O-deficient, La-doped monoclinic Hf₀.₇₅Zr₀.₂₅O₂ (P21/c), 6.25% of cation sites holding La and 1.56% of O sites empty for charge neutrality, cell and ions relaxed to zero stress, single Hf₂₃Zr₇La₂O₆₃ SQS cell by HSE (remark: not checked against measurements) -> calculated energy gap (counting any defect levels) 5.08 eV
anatase phase of TiO₂, C2/c phase, (112) film, biaxial strain of +2% by HSE06 on r²SCAN+rVV10 geometries (remark: not checked against measurements) -> calculated energy gap 3.65 eV
tetragonal (P42/nmc) HfO2 with Ca on 3.12% of the cation sites and compensating vacancies on 1.56% of the O sites, stress-free, one quasi-random Hf31CaO63 cell by HSE (remark: not checked against measurements; the tetragonal cell is distorted, and is tetragonal only on average) -> calculated energy gap (counting any defect levels) 5.85 eV
wz-GaN:Ca,Sn with 8.33% Ca and 8.33% Sn as percentages of all cation sites, cell and ions relaxed to zero stress, single Ga₄₀Ca₄Sn₄N₄₈ SQS cell by HSE (remark: this method missed its lab check) -> calculated energy gap (counting any defect levels) 2.41 eV
Gd,Ta-codoped polar orthorhombic Hf₀.₅Zr₀.₅O₂ (Pca2₁) with 6.25% Gd and 6.25% Ta on the cation sites, cell and ions relaxed to zero stress, single Hf₁₄Zr₁₄Gd₂Ta₂O₆₄ SQS cell by HSE06 on r²SCAN+rVV10 geometries (remark: not checked against measurements; 4f levels left out) -> calculated energy gap (counting any defect levels) 5.33 eV
zinc and tantalum co-doped AlN, hexagonal BN-like polymorph with planarity enforced, 33.3% and 16.7% of cation sites respectively, cell and ions relaxed to zero stress, single Al₂₄Zn₁₆Ta₈N₄₈ SQS cell by HSE06 on r²SCAN+rVV10 geometries (remark: this method missed its lab check) -> calculated energy gap (counting any defect levels) 2.27 eV
180° wall between polar domains on the (10-10) plane of wurtzite GaN, IDB* model of the zigzag inversion domain boundary, ε11 = ε22 = -2% (3 = polar axis) by r²SCAN+rVV10 (remark: not checked against measurements; small changes of the gap are unreliable) -> calculated energy gap (of a single domain, on the supercell's k-mesh) 2.44 eV, calculated energy gap (with the walls, on the supercell's k-mesh) 2.51 eV, valence band edge relative to the single-domain value -0.02 eV, conduction band edge relative to a single domain's 0.05 eV
perovskite SrTiO3 with 1 Hf for Ti in 8 formula units, stress-free, space group R3 by r²SCAN+rVV10 (remark: not checked against measurements) -> calculated energy gap 2.61 eV
anatase TiO₂ co-doped with 1 Sr substituting for Ti and 2 interstitial H per 16 formula units, lowest-energy config. found, stress σ = 0, s.g. C2 by HSE06 on r²SCAN+rVV10 geometries (remark: not checked against measurements) -> calculated energy gap 3.66 eV
γ-CuBr [#216] by optB88-vdW//rev-vdW-DF2 (remark: on a k-mesh that can miss the band edges) -> calculated energy gap 0.47 eV; vs expt.: band gap = 3.0 eV (approximate)
Lu,Nb-codoped polar orthorhombic ZrO₂ (Pca2₁) with 6.25% Lu and 6.25% Nb on the cation sites, cell and ions relaxed to zero stress, single Zr₂₈Lu₂Nb₂O₆₄ SQS cell by HSE (remark: not checked against measurements) -> calculated energy gap (counting any defect levels) 4.79 eV
lanthanum-doped wurtzite AlN (16.7% of cation sites), (0001) film, +3% epitaxial strain, one Al₄₀La₈N₄₈ SQS supercell by HSE06 on r²SCAN+rVV10 geometries (remark: this method missed its lab check) -> calculated energy gap (counting any defect levels) 3.51 eV
polar o-ZrO₂ with 6.25% of the cations replaced by Y and 1.56% of the O sites left vacant as compensation, (111) film, 0% epitaxial strain, one Zr₃₀Y₂O₆₃ SQS supercell by HSE06 on r²SCAN+rVV10 geometries (remark: not checked against measurements) -> calculated energy gap (counting any defect levels) 4.84 eV
w-AlN:B with B at 25% of cation sites, filling adjacent (0001) cation layers successively, Al₃₆B₁₂N₄₈ cell at zero stress, most favorable ferroelectric switching path found without constraints in 48 formula units by HSE06 on r²SCAN+rVV10 geometries -> calculated energy gap (at the transition state) 4.84 eV
GaN in the flat-layer P6_3/mmc-type hexagonal structure (planarity imposed), 16.7% of cation sites occupied by B, film constrained in plane to the (0001) net of the wurtzite phase, equibiaxial strain +3%, alloy modeled by one Ga₄₀B₈N₄₈ SQS by HSE06 on r²SCAN+rVV10 geometries (remark: this method missed its lab check) -> calculated energy gap (counting any defect levels) 2.58 eV
polar o-Hf₀.₇₅Zr₀.₂₅O₂ with 3.12% of the cations replaced by Sr and 1.56% of the O sites left vacant as compensation, cell and ions relaxed to zero stress, single Hf₂₃Zr₈SrO₆₃ SQS cell by HSE (remark: not checked against measurements) -> calculated energy gap (counting any defect levels) 5.17 eV
wurtzite AlN with Ca on 4.17% of the cation sites and Ti on 4.17% of the cation sites, stress-free, one quasi-random Al44Ca2Ti2N48 cell by HSE (remark: this method missed its lab check) -> calculated energy gap (counting any defect levels) 4.19 eV
perovskite SrTiO3, (001) film at +3% biaxial strain, space group Ima2 by DD-PBE0 on r²SCAN+rVV10 geometries (remark: not checked against measurements) -> calculated energy gap 4.02 eV
lanthanum and gadolinium co-doped monoclinic ZrO₂ (P21/c) on 3.12% and 3.12% of cation sites respectively, with 1.56% of O sites vacant for charge compensation, cell and ions relaxed to zero stress, single Zr₃₀LaGdO₆₃ SQS cell by GGA-PBEsol (remark: not checked against measurements; 4f levels left out) -> calculated energy gap (counting any defect levels) 3.43 eV
Hf₀.₅Zr₀.₅O₂ (Pca2₁) doped with Ge at 6.25% of the cation sublattice, Hf₁₅Zr₁₅Ge₂O₆₄ SQS supercell, one configuration, matched to the polar phase's (111) plane at +2% biaxial strain, own lowest-energy orientation by HSE06 on r²SCAN+rVV10 geometries (remark: not checked against measurements) -> calculated energy gap (counting any defect levels) 5.59 eV
a 5-layer stack of WSe2 in AbA CaC AcA CaC AcA stacking, sites lettered from the bottom, anions in capitals by rev-vdW-DF2 with spin-orbit coupling (remark: not checked against measurements) -> calculated energy gap 0.94 eV
monolayer α-In₂Se₃ (tetrahedral side up) atop monolayer α-In₂Se₃ (tetrahedral side down) in the AbBcA BaCcB arrangement, P⊥ = 0.5 GPa, sites bottom → top, anions uppercase by HSE06 on r²SCAN+rVV10 geometries (remark: not checked against measurements; a layer's own planes slip at some shifts, so it may keep its form only by symmetry) -> calculated energy gap 1.36 eV
zinc blende Al0.75Sc0.25N with La on 4.17% of the cation sites, stress-free, one quasi-random Al34Sc12La2N48 cell by HSE06 on r²SCAN+rVV10 geometries (remark: this method missed its lab check) -> calculated energy gap (counting any defect levels) 3.62 eV
rutile-type TiO₂–HfO₂ superlattice with (100) interfaces, alternating 1 and 3 cation planes, zero stress, space group P2 by DD-PBE0 on r²SCAN+rVV10 geometries (remark: not checked against measurements) -> calculated energy gap 4.79 eV